Computed values

AlMoZr (Cmcm, No. 63) | r2SCAN meta-GGA | rigidity modulus 75 GPa | elastic modulus (E) 193 GPa
GdLaN2 (R-3m, No. 166) | r²SCAN+rVV10 | volume per atom 16.8 Å3/atom
Cd2Ir2O7 (Fd-3m), neutral O vacancy | r2SCAN meta-GGA | total magnetic moment difference (cell with one vacancy minus perfect cell) -1.03 μB
AgMgY (P-62m, No. 189), (11-20) face | r2SCAN meta-GGA | surface energy σ 1.07 J m-2
SnTeTm2 (I4_1/amd, No. 141) | r2SCAN meta-GGA | ΔEf -1.18 eV per atom
cubic BaO3Sn (Pm-3m, No. 221) | r2SCAN meta-GGA | DOS effective mass of electrons mde 0.20 m_0 | m*_DOS,h 6.43 m_0 | minimum energy separation to the next conduction band for states near the CBM 3.92 eV | m*e along the lightest axis 0.20 m_0 | effective electron mass mn* in the direction of largest mass 0.20 m_0 | magnitude of the exchange splitting of the conduction band edge 0.00 eV; vs measured: BaO3Sn (cubic perovskite, Pm-3m): electron mass = 0.19 m_e (film, 1.6e+19 carriers per cm³, n-type doped)
AsGdTe (Pnma, No. 62), face: (0 0 1) | r²SCAN+rVV10 | (001) surface energy (lowest-energy termination) 0.86 J m-2
Al3BC (P6_3/mmc, No. 194) | r2SCAN meta-GGA | theoretical density 2.85 g/cc | decomposition energy ΔEd (compound minus competing phases) 8 meV atom⁻¹ | cohesion energy 5.11 eV per atom
Bi4O11Ta2 (P-1, No. 2) | HSE06 hybrid DFT | theoretical Eg (direct) 4.14 eV | theoretical density 9.16 g/cc | decomposition energy ΔEd (compound minus competing phases) -1 meV atom⁻¹; vs measured: Bi4O11Ta2 (phase not stated): density = 9.306 g/cm³ (from XRD lattice parameters)
Y4OsTe (Pnma) | r²SCAN+rVV10 | ΔEf -0.67 eV per atom
CrB-type ScSi (Cmcm), (010) surface | r2SCAN meta-GGA | surface energy σ 1.21 J m-2
t-LaO4V, (100) face | r2SCAN meta-GGA | semilocal ionisation potential IP = E_vac − EV 7.60 eV | electron affinity (semilocal DFT) 4.15 eV
AsB16Pt15 (Cm, No. 8), no spin | r2SCAN meta-GGA | volume per atom 11.9 Å3/atom
InSSc3 (Pnma, No. 62), (011) face | r²SCAN+rVV10 | workfunction 2.97 eV
BaGaN (Cmcm, No. 63) | r²SCAN+rVV10 | magnetization M 0.00 Bohr magnetons per atom
HgCd2Te3 (P3m1) | r²SCAN+rVV10 | magnetization M 0.00 Bohr magnetons per atom
N4Nb2Tb (Cmcm, No. 63) | r2SCAN meta-GGA | rigidity modulus 155 GPa | elastic modulus (E) 387 GPa
Al16CoHf15Ti16 (P-3m1, No. 164) | r2SCAN meta-GGA (remark: with spin-orbit coupling) | decomposition energy ΔEd (compound minus competing phases) 51 meV atom⁻¹
ZnZr6N4 (Cmcm), interstitial N | r2SCAN meta-GGA | interstitial nitrogen binding energy 1.59 eV | V(host + one N atom) − V(host) 2.6 Å³ | M_tot(host cell + one N atom) − M_tot(host cell) 0.00 μB
Ba2CoCu2LaO7 (Pmmm, No. 47) | r2SCAN meta-GGA | elongation of the equilibrium crystal habit 1.09 | degree of flatness of the equilibrium particle shape 1.016 | Wulff area ratio A_{hkl}/A_total for the dominant form 30 % | area-weighted mean surface energy from the Wulff construction 0.86 J m-2 | formation energy at a particle size of 5 nm -2.025 eV per atom | sphericity Ψ of the equilibrium particle shape 0.94
geikielite (MgO3Ti) (R-3, No. 148), neutral O vacancy | r²SCAN with the RPA's correction | RPA-corrected E_f(V_O) 6.37 eV
Sr2SeBr2 (P-3m1) | r²SCAN+rVV10 | volume per atom 33.7 Å3/atom
Ga3N4Sc (Cm, No. 8) | HSE06 hybrid DFT | theoretical band-gap energy 3.40 eV
HfTe3 (P2_1/m, No. 11) | rev-vdW-DF2 | theoretical density 8.10 g/cc | decomposition energy ΔEd (compound minus competing phases) -6 meV atom⁻¹ | N(EF) 0.33 per eV per atom
Co2Gd4Mg3 (P2/m, No. 10) | r2SCAN meta-GGA | bulk modulus B 44 GPa
Bi3InTe6 (R3m, No. 160) | r²SCAN+rVV10 | theoretical density 7.35 g/cc | decomposition energy ΔEd (compound minus competing phases) 11 meV atom⁻¹ | cohesion energy 2.83 eV per atom
AlCu4Sc (Cmmm, No. 65) | RPA on RPBE's orbitals, for r²SCAN's lowest face | surface energy γ (RPA) 1.74 J m-2
Ba7O24SrTi8 (I4mm, No. 107), H at an interstitial site | r²SCAN, against HSE06's band edges | defect formation energy of interstitial hydrogen in the +1 charge state for EF at the top of the valence band -1.35 eV
Cu48ReSn15 (Fmm2, No. 42), no spin | r2SCAN meta-GGA | volume per atom 13.9 Å3/atom
Ir3Si4Zr2 (Cmce, No. 64) | DFT (PBEsol) | theoretical density 10.72 g/cc | decomposition energy ΔEd (compound minus competing phases) -8 meV atom⁻¹ | N(EF) 0.31 per eV per atom
AsBiCuSb (P4/mmm, No. 123) | r2SCAN meta-GGA | ΔEf 0.21 eV per atom
GeTe3Tl3 (P-1, No. 2), (101) face | r²SCAN+rVV10 | surface energy σ 0.26 J m-2